Crystal & Space group & Case & Functional & Remark & Result & lab value \\
\hline
ordered CdTe$_{0.5}$S$_{0.5}$ & #115 & - & PBEsol+D3(BJ) & doubtful: it includes the strain energy of another functional's geometry & CdS–CdTe mixing energy (F$\bar{4}$3m endmembers as reference) 36.70 meV per atom & - \\
titanium(IV) oxide(B) & - & (001)-oriented surface, 12.7 Å film & LAK & - & CBM depth below vacuum 4.28 eV & TiO2 (phase not stated): electron affinity 4.1 eV (from conduction band minimum versus vacuum) \\